DFT results

[DFT-PBEsol] C at the Σ9 (114)[1-10] symmetric tilt grain boundary in bcc W, one solute atom per 0.85 nm² (remark: the same calculation in r2SCAN missed its lab check): segregation energy from an interstitial site in bulk W (negative if bound) (most stable site) = -3.19 eV